Formula; Space group; Theory; Result
Ga₄CN₂O; I4̄2m; DFT-PBEsol; V/N 11.8 Å³ per atom
Cu3AgIn; Cm; DFT-PBEsol; V/N 14.3 Å³ per atom
Rb₄GaI₅; I4; DFT-PBEsol; average electron effective mass 0.61 m_0
CsKIn₂O₂; Cm; r²SCAN+D3(BJ); directional harmonic mean hole mass ⟨1/m_h*⟩⁻¹ 1.155 m_0